Calculated properties

At the HSE06 hybrid DFT level, the PdNi3(010) surface in C2/m, No. 12 (film thickness 6.4 Å) (remark: doubtful: the cells may be in different spin or electronic states, so their differences needn't come from the stated change) shows an electron work function of 4.2 eV.
At the r2SCAN meta-GGA level, the MoRh3Al2(110) surface in P4/mmm, No. 123 (film thickness 8.1 Å) shows an electron work function of 4.7 eV.
According to DFT-LDA, the (001) surface of Y4CTe2 in C2/m (21.8 Å film) has an electron work function of 3.1 eV.
At the DFT (PBEsol) level, a (100) film of SrLa4Pt4 (about 10 Å thick (on the ordered crystal's own axes)) shows an electron work function of 3.1 eV.
According to DFT (PBEsol), the (100) surface of SrCuZn2Ga in Imm2 (8.5 Å film) has an electron work function of 3.5 eV.
According to r2SCAN meta-GGA, the (100) surface of HfCo2Ga5 in I4/mmm (5.9 Å film) has an electron work function of 4.5 eV.
According to DFT (PBEsol), the (11-20) surface of Ti2Ta2Ru3Cu in R3m (10.9 Å film) has an electron work function of 4.5 eV.
According to HSEsol, the RuPdGa2(110) surface in P4/mmm, No. 123 (film thickness 6.5 Å) has an electron work function of 4.8 eV.
At the r2SCAN+D3(BJ) level, the YbSn3(111) surface in Pm-3m, No. 221 (film thickness 8.0 Å) shows an electron work function of 3.8 eV.
According to HSE06 hybrid DFT, the ScCo2ZnGe2(11-20) surface in P-3m1, No. 164 (film thickness 5.9 Å) has an electron work function of 4.4 eV.
According to HISS, a slab cut parallel to the (11-20) plane of PdSe2 (ca. 8 Å thick, outermost palladium exchanged for molybdenum) has an electron work function of 5.6 eV.
According to MS-PBEl, the BaCu4As2(10-10) surface in R-3m, No. 166 (film thickness 6.0 Å) has an electron work function of 3.1 eV.
At the HISS level, the ZrNi2Sn(10-10) surface in P63/mmc, No. 194 (film thickness 11.0 Å) shows an electron work function of 3.6 eV.
At the rSCAN level, As substituting for Se in a sheet of Sn3S4Se2 (16.7% As) (remark: doubtful) shows an electron work function of 6.3 eV.
According to vdW-DF3-opt1, an ultrathin sheet of Cu2Te in Cmcm, No. 63 (N = 2 layers) has an electron work function of 4.6 eV.
According to DFT (PBEsol), the SrCa2Ga(110) surface in P4/mmm, No. 123 (film thickness 10.6 Å) has an electron work function of 2.8 eV.
At the HISS level, a slab cut parallel to the (100) plane of V5Mo2 (approximately 9 Å thick, {332} in cubic notation, with niobium replacing the outermost vanadium) shows an electron work function of 3.5 eV.
At the HSE06+D3(BJ) level, an ultrathin sheet of NbWSSe3 in Pmn21, No. 31 (1-layer) (remark: doubtful) shows an electron work function of 5.7 eV.
At the r2SCAN+SOC level, the VRuRhZn(110) surface in F-43m, No. 216 (film thickness 8.4 Å) shows an electron work function of 4.7 eV.
At the r2SCAN meta-GGA level, the Hf5TaC6(010) surface in C2/m, No. 12 (film thickness 4.9 Å) shows an electron work function of 3.5 eV.
At the r2SCAN meta-GGA level, the (100) surface of CaIrPtSi2 in P4/nmm (8.2 Å film) shows an electron work function of 4.2 eV.
According to r2SCAN+D3(BJ), an ultrathin sheet of MoVTe4 in Cm, No. 8 (N = 2 layers) (remark: doubtful) has an electron work function of 4.9 eV.
At the HSE06 hybrid DFT level, a (100) film of LuFe4Ge2 (about 10 Å thick, with Sn for the outermost Ge) (remark: doubtful) shows an electron work function of 4.6 eV.
According to r2SCAN meta-GGA, the (001) surface of CaSn2Bi2 in Cmcm (6.9 Å film) has an electron work function of 3.7 eV.
At the r2SCAN meta-GGA level, the (110) surface of Nb2CrRu in P4/mmm (6.6 Å film) shows an electron work function of 4.4 eV.
According to HSE12s, the TaCoNiSi3(11-20) surface in R3m, No. 160 (film thickness 7.7 Å) has an electron work function of 4.5 eV.
According to r2SCAN meta-GGA, the (10-10) surface of Y3RhIn2Al3 in P-62m (18.5 Å film) has an electron work function of 3.5 eV.
At the HSE06 hybrid DFT level, the (100) surface of BaIrRhB2 in I-4m2 (7.8 Å film) shows an electron work function of 3.7 eV.
According to DFT (PBEsol), the Ti5In(10-10) surface in P-62m, No. 189 (film thickness 17.5 Å) has an electron work function of 3.2 eV.
According to mBEEF, a slab cut parallel to the (10-10) plane of La2Pd6Al (≈10-Å-thick layer with the outermost La substituted by Y, indices in the ordered crystal's lattice basis) has an electron work function of 3.7 eV.
At the DFT-LDA level, the Ti2PtAl3(010) surface in Cmmm, No. 65 (film thickness 12.0 Å) shows an electron work function of 4.3 eV.
According to HSEsol, the (010) surface of Ca3YHf2As6 in C2/m (11.9 Å film) has an electron work function of 4.8 eV.